DFT results

formula, system, method, remark, harmonic wavenumber [cm-1]
amorphous SiO2 with 4.1 OH per nm², "band of the twist of CH2 bonded to C and O (one mode per cell) at the reacting site after the step O-H* + SiMe3(OEt) → O-SiMe2(OEt)* + CH4, 1.5 nm² cell", PBEsol, "such values missed their lab check in r2SCAN+rVV10; one small patch, and a learned potential made the glass; the product may have lower forms", 1268